At the HSE level, an Al substitutional on W (AlW) in 2H-WS2 (remark: a lower state may be missing; not checked against measurements) shows a highest stable charge of 0.00 e.

At the rev-vdW-DF2//r²SCAN+rVV10 level, the reaction [C2H5S]* + HfCl4 → Cl* + [C2H5S]HfCl3 at a full inhibitor layer of diethyl disulfide (bound by Et2S2 → 2 C2H5S*; 2.5 per nm²) on Ru(0001) (clean surface) (1.57 nm² supercell) (remark: not checked against measurements) shows a reaction energy (from the separated reactants to the separated products) of 1.19 eV.